Simulation summary

[ωB97M-V/SMD//B3LYP-D4] the aqueous cleavage of the Si-Si bond of Si(OH)3-SiH3 (a cluster model of silicon) by NH3, 3 further explicit waters, etchant at 1 mol/L, associative path (remark: this method missed its lab check): ΔG_PC relative to isolated reactants (T = 25 °C) = -68.7 kJ/mol
[LC-ωPBE-D3(BJ)/SMD//B3LYP-D4] Si–O bond scission by HF2⁻(aq) in the As-doped oxide cluster model Si(OH)3-OAs(OH)2, 3 extra explicit H2O, [etchant] = 1 M, associative pathway (remark: this method missed its lab check): ΔG_PC relative to isolated reactants (T = 25 °C) = 5.7 kJ/mol